First-principles data

- low-density amorphous structure of InGaZnO4 at 4.75 grams per cubic centimetre, mean spectrum of 8 random O atoms, sample 5, generated by quenching, no defect introduced, smeared by 1 eV, energy axis anchored to the peak position measured for ZnO: r2SCAN with a full core hole (remark: not checked against measurements; a learned potential made the glass) height of the only peak in the O K-edge absorption cross-section 1.08 Mb